According to r2SCAN-D4//PBE0-D3(BJ), the gas-phase reaction Ge(iPr-amd)2 + H2O → Ge(OH)(iPr-amd) + HiPr-amd (iPr-amd: N,N'-diisopropylacetamidinato) (remark: not checked against measurements) has a reaction enthalpy at 298 K of -22.3 kJ/mol.
According to rev-vdW-DF2//PBE0-D3(BJ), the gas-phase reaction SiH2I2 → SiH2I + I (remark: not checked against measurements) has a reaction enthalpy at 298 K of 285.2 kJ/mol.
At the r2SCAN-D4//PBE0-D3(BJ) level, the gas-phase reaction CH2CHCHCH2 → CH2CCCH2 + H2 (remark: not checked against measurements) shows a reaction enthalpy at 298 K of 197.9 kJ/mol.
At the PBE0-D3(BJ)//ωB97X-D3(BJ) level, the gas-phase oxidative addition RhCp(CO) + HI → RhHCpI(CO) (remark: the same calculation in ωB97M-V missed its lab check on transition metals' reaction enthalpies) shows a reaction enthalpy at 298 K of -213.8 kJ/mol.
At the RPBE//PBE0-D3(BJ) level, the gas-phase reaction cyclo[C(CH2CH3)(SiI3)CHCHCHCH] → cyclo[C(CHCH3)CHCHCHCH] + SiHI3 (remark: not checked against measurements) shows a reaction enthalpy at 298 K of 46.9 kJ/mol.
At the PBE0-D3(BJ) level, the gas-phase reaction BCl2(OEt) → BHCl2 + MeCHO (remark: not checked against measurements) shows a reaction enthalpy at 298 K of 206.1 kJ/mol and a reaction entropy at 298 K and 1 bar of 169 J/(mol K).
At the r2SCAN-D4//PBE0-D3(BJ) level, the gas-phase reaction Ta(tBu)F4 → TaHF4 + Me2C=CH2 (remark: not checked against measurements) shows a reaction enthalpy at 298 K of 120.4 kJ/mol.
At the ωB97M(2)//PBE0-D3(BJ) level, the gas-phase reaction GaMe2(NHiPr) → GaHMe2 + HN=CMe2 (remark: not checked against measurements) shows a reaction enthalpy at 298 K of 132.4 kJ/mol.
At the CCSD(T)//ωB97X-D3(BJ) level, the protonolysis reaction NbCl₅(g) + H₂O₂(g) → Nb(OOH)Cl₄(g) + HCl(g) (remark: the same calculation in ωB97M-V missed its lab check on transition metals' reaction enthalpies) shows a reaction enthalpy at 298 K of -31.6 kJ/mol.
At the CCSD(T)//ωB97X-D3(BJ) level, the gas-phase protolysis ZrF4 + HCOOH → Zr(HCOO)F3 + HF (remark: the same calculation in ωB97M-V missed its lab check on transition metals' reaction enthalpies) shows a reaction enthalpy at 298 K of 5.1 kJ/mol.
At the ωB97M(2)//PBE0-D3(BJ) level, the gas-phase reaction Ge(dmamp)2 + HF → GeF(dmamp) + Hdmamp (dmamp: 1-dimethylamino-2-methyl-2-propoxo) (remark: not checked against measurements) shows a reaction enthalpy at 298 K of -31.5 kJ/mol.
At the r2SCAN-D4//PBE0-D3(BJ) level, the gas-phase reaction Al(iPr-amd)(C2H5)2 → Al(CH3CH(CH3)NC(CH2)NCH(CH3)CH3)(C2H5) + C2H6 (iPr-amd: N,N'-diisopropylacetamidinate) (remark: not checked against measurements) shows a reaction enthalpy at 298 K of 137.7 kJ/mol.